Simulation summary

According to r²SCAN, InIr2Si in #10 has an energy of formation of -0.43 eV per atom.
According to r²SCAN, MgCaSr3 in #12 (remark: metallic, and in good metals electrons carry most of the heat) has a bulk over shear modulus of 2.26, a longitudinal sound speed of 3.18 km/s, a transverse sound speed of 1.68 km/s, a mean sound speed of 1.87 km/s, a Debye temperature of 156 K and a minimum lattice thermal conductivity of 0.28 W/(m K).
According to r²SCAN, Cu3Pr3Sb4 in #220 has an electrons per atom (filled shells, Pr 5d) of 2.3, a band centre from the valence band top (filled shells, Pr 5d) of -2.59 eV, an electrons per atom (filled shells, Cu 3d) of 9.7, a band centre from the valence band top (filled shells, Cu 3d) of -3.31 eV, an electrons per atom (filled shells, Sb 5s) of 1.6 and a band centre from the valence band top (filled shells, Sb 5s) of -9.37 eV.
According to HSE06, AuCs4HCl2 in #10 has a calculated least direct gap of 3.42 eV, a calculated band gap with spin-orbit coupling of 3.28 eV and a calculated least direct gap with spin-orbit coupling of 3.35 eV.
At the r2SCAN+U level, FeN2H6PO4 in #14 shows a hole mass (along b) of 4.7 m_e and a hole mass (at 6° from the normal to the ab plane) of 26 m_e.
According to r²SCAN, MgZrS3O12 in #161 has a hole mass (in the ab plane) of 8.0 m_e and a hole mass (along c) of 12 m_e.
At the HSE06 level, TlK2AsBr6 in #146 shows a calculated band gap of 2.21 eV.
At the r2SCAN + spin-orbit coupling level, RuCo2Zr3 in #123 shows a spin magnetisation of 0.23 T.
At the r²SCAN level, Au4Pd2Pu in #139 shows a mean Bader charge (Pu) of 1.65 e, a mean Bader charge (Pd) of -0.03 e and a mean Bader charge (Au) of -0.40 e.
At the r²SCAN level, RhNbTa2 in #40 shows a calculated band gap of 0.00 eV.
At the r²SCAN level, NiCrV2 in #123 shows an interband ε2 (0.5 eV) of 79, an interband ε2 (0.75 eV) of 47, an interband ε2 (1 eV) of 38, an interband ε2 (1.25 eV) of 33, an interband ε2 (1.5 eV) of 26 and an interband ε2 (2 eV) of 23.
At the r²SCAN level, MoZr2Ge6 in #21 shows a plasma frequency of 3.59 eV, a rms Fermi velocity of 5.94 ×10⁵ m/s, a resistivity times mean free path of 23.9 ×10⁻¹⁶ Ω m², a lowest plasma frequency of 3.42 eV, a highest plasma frequency of 3.73 eV and a resistivity times mean free path along best axis of 22.8 ×10⁻¹⁶ Ω m².